With r2SCAN+rVV10, we obtain for monoclinic (P21/c) Hf0.5Zr0.5O2 with K on 6.25% of the cation sites and compensating vacancies on 4.69% of the O sites (stress-free, one quasi-random Hf15Zr15K2O61 cell) a mean Bader charge of K of 0.82 e, a mean Bader charge of Hf of 2.71 e, a mean Bader charge of Zr of 2.67 e and a mean Bader charge of O of -1.35 e. With r2SCAN+rVV10, we obtain for monoclinic P21/c HfO2 with 6.25% cation-site K doping and 4.69% of O sites vacant for charge compensation (stress-free, Hf30K2O61 SQS supercell, one configuration) a mean Bader charge of K of 0.81 e, a mean Bader charge of Hf of 2.71 e and a mean Bader charge of O of -1.36 e.